Computed values

## ferroelectric Pca21-phase ZrO₂ with uncompensated V_O (3.12% of O sites), constrained to polar-phase (001) (ε_biaxial = +2%), own most stable orientation, Zr₃₂O₆₂ per cell
DFT-PBEsol results
remark: not checked against measurements
relative energy with respect to the ferroelectric Pca2_1 film: -4.8 meV per formula unit

## lanthanum and tantalum co-doped ZrO₂, antipolar orthorhombic phase (Pbca), at 6.25% and 6.25% of cation sites, respectively, in-plane lattice fixed to the polar phase's (001) plane at +2% biaxial strain, most stable orientation of this phase, one Zr₂₈La₂Ta₂O₆₄ special quasirandom structure
HSE06 on r2SCAN+rVV10 geometries results
remark: not checked against measurements
relative energy with respect to the ferroelectric Pca2_1 film: -2.3 meV per formula unit

## P21/c ZrO₂, epitaxial constraint: polar phase (101), biaxial strain -1%, orientation chosen by lowest energy for this phase
r2SCAN+rVV10 results
remark: not checked against measurements; the monoclinic phase is strongly distorted
relative energy with respect to the ferroelectric Pca2_1 film: 56.7 meV per formula unit

## HfO₂ in the tetragonal P42/nmc structure with Gd replacing 6.25% of the cations, charge-balanced by vacancies on 1.56% of the O sites, in-plane lattice fixed to the polar phase's (111) plane at -2% biaxial strain, most stable orientation of this phase, one Hf₃₀Gd₂O₆₃ special quasirandom structure
DFT (LDA) results
remark: the same calculation in r2SCAN+rVV10 missed its lab check; the tetragonal cell is distorted, and is tetragonal only on average
relative energy with respect to the ferroelectric Pca2_1 film: -1.5 meV per formula unit

## Hf₀.₅Zr₀.₅O₂:Sn (6.25 cat%) in the monoclinic P21/c phase, in-plane lattice fixed to the polar phase's (111) plane at -2% biaxial strain, most stable orientation of this phase, one Hf₁₅Zr₁₅Sn₂O₆₄ special quasirandom structure
r2SCAN+rVV10 results
remark: not checked against measurements; the monoclinic phase is strongly distorted
relative energy with respect to the ferroelectric Pca2_1 film: 1.2 meV per formula unit

## La-Ta co-doped m-HfO₂ (P21/c), 6.25 cat% La and 6.25 cat% Ta, in-plane lattice fixed to the polar phase's (001) plane at -2% biaxial strain, most stable orientation of this phase, one Hf₂₈La₂Ta₂O₆₄ special quasirandom structure
DFT-r2SCAN results
remark: not checked against measurements
relative energy with respect to the ferroelectric Pca2_1 film: -30.9 meV per formula unit

## polar Pca2₁ ZrO₂ with anion-site N at 3.12% and charge-compensating O vacancies at 1.56% of the O sites, constrained to polar-phase (001) (ε_biaxial = -2%), own most stable orientation, Zr₃₂O₆₁N₂ per cell
HSE06 on r2SCAN+rVV10 geometries results
remark: not checked against measurements
relative energy with respect to the ferroelectric Pca2_1 film: -22.6 meV per formula unit

## polar orthorhombic (Pca21) Hf0.5Zr0.5O2 with Y on 6.25% of the cation sites and Ta on 6.25% of the cation sites, clamped to the polar phase's (001) plane at 0% biaxial strain, in its own lowest orientation, one quasi-random Hf14Zr14Y2Ta2O64 cell
r2SCAN+rVV10 results
remark: not checked against measurements
relative energy with respect to the ferroelectric Pca2_1 film: 0.0 meV per formula unit

## tetragonal (P42/nmc) Hf0.5Zr0.5O2 with Y on 12.5% of the cation sites and compensating vacancies on 3.12% of the O sites, clamped to the polar phase's (111) plane at 0% biaxial strain, in its own lowest orientation, one quasi-random Hf14Zr14Y4O62 cell
DFT-PBEsol results
remark: the same calculation in r2SCAN+rVV10 missed its lab check; the tetragonal cell is distorted, and is tetragonal only on average
relative energy with respect to the ferroelectric Pca2_1 film: -19.9 meV per formula unit

## antipolar orthorhombic (Pbca) HfO2 with Sc on 6.25% of the cation sites and compensating vacancies on 1.56% of the O sites, clamped to the polar phase's (111) plane at -1% biaxial strain, in its own lowest orientation, one quasi-random Hf30Sc2O63 cell
DFT (LDA) results
remark: not checked against measurements
relative energy with respect to the ferroelectric Pca2_1 film: -18.7 meV per formula unit

## Ba-doped m-Hf₀.₅Zr₀.₅O₂ (P21/c), 3.12 cat% Ba, with 1.56% compensating O vacancies, in-plane lattice fixed to the polar phase's (001) plane at -1% biaxial strain, most stable orientation of this phase, one Zr₁₆Hf₁₅BaO₆₃ special quasirandom structure
DFT-r2SCAN results
remark: not checked against measurements
relative energy with respect to the ferroelectric Pca2_1 film: -30.3 meV per formula unit

## Nd-doped polar orthorhombic HfO₂ (Pca2₁) with Nd on 6.25% of cation sites and charge-compensating vacancies on 1.56% of O sites, in-plane lattice fixed to the polar phase's (001) plane at 0% biaxial strain, most stable orientation of this phase, one Hf₃₀Nd₂O₆₃ special quasirandom structure
DFT-PBEsol results
remark: not checked against measurements
relative energy with respect to the ferroelectric Pca2_1 film: 0.0 meV per formula unit